Formula & Space group & Case & Theory & Remark & Result \\
\hline
K2LiAlP2 & Ibam, #72 & Li antisite on the Al site & HSE06 & further charges may be stable & charge-state transition level (-1/-2) referenced to the VBM 0.78 eV; charge-state transition level (-1/-2) under the CBM 1.86 eV \\
BaCo2(AsO4)2 & R-3 & (01-15) surface, ending in O over O & r2SCAN+U & - & Δz of surface O (positive away from the slab center) 0.07 Å \\
Cu2MgSnSe4(0 0 1) surface & I-4, #82 & outermost layer Cu (out of CuSn), subsurface 2 Se and, on the other side, outermost layer Sn (out of CuSn), subsurface 2 Se & r2SCAN & - & γ_avg 0.74 J/m2; mean tensile surface stress τ (in-plane average) 0.4 N/m \\
TbAgAs2 & Pnma, #62 & neutral vacancy on the As sublattice, As-rich growth conditions, 4c site at fractional coordinates (0.0, 0.25, 0.71) & r2SCAN & - & defect formation energy 1.00 eV \\
CdAl4As4Se & R3m, #160 & vacancy on the Al sublattice, at (0, 0, 0.59), Wyckoff 3a & r2SCAN with HSE06 band edges & further charges may be stable & number of unpaired electrons (q = +1) 0.00; number of unpaired electrons (q = 0) 1; number of unpaired electrons (q = -2) 1; number of unpaired electrons (q = -3) 0.00 \\
CaAl2Si2-type BaCd2As2 & P-3m1 & Ba vacancy & r2SCAN+rVV10 with HSE06 band edges & - & charge-state transition level (0/-1) referenced to the VBM 0.01 eV; charge-state transition level (0/-1) under the CBM 0.97 eV; charge-state transition level (-1/-2) referenced to the VBM 0.05 eV; charge-state transition level (-1/-2) under the CBM 0.93 eV \\
NiP2O6(0 0 1) surface & C2/c, #15 & outermost layer a half layer of O, subsurface a half layer of Ni, P, O, a half layer of O and O, from the bulk band edges & HSE06 & - & electron affinity χ 3.85 eV \\
AgCuInGaTe4 & I-4, #82 & F at the Te position & HSE06 & - & charge-state transition level (+1/-1) referenced to the VBM 0.64 eV; charge-state transition level (+1/-1) under the CBM 0.47 eV \\
Ag2BeSnSe4 & I-4, #82 & Sb at the Sn position, at the allowed chemical potentials that minimize its formation energy & r2SCAN+rVV10 with HSE06 band edges & - & defect formation energy ΔHD,q (q = +1, EF = EV) 0.04 eV; defect formation energy ΔHD,q (q = 0, EF = EV) 0.85 eV; defect formation energy ΔHD,q (q = -1, EF = EV) 2.11 eV \\
Ag2CdZn3Ga2S8 & P1, #1 & H interstitial & r2SCAN with HSE06 band edges & - & charge-state transition level (+1/-1) referenced to the VBM 2.00 eV; charge-state transition level (+1/-1) under the CBM 0.66 eV \\
rammelsbergite (NiAs2) & - & (1 0 0) surface plane, outermost layer As, subsurface Ni & r2SCAN & - & mean in-plane tensile surface stress 0.2 N/m \\
Bi2OS2 & P4/nmm & O vacancy & DD-RSH-CAM & further charges may be stable & charge-state transition level (+2/+1) referenced to the VBM 1.17 eV; charge-state transition level (+2/+1) under the CBM 0.00 eV; charge-state transition level (+1/0) referenced to the VBM 1.17 eV; charge-state transition level (+1/0) under the CBM 0.00 eV \\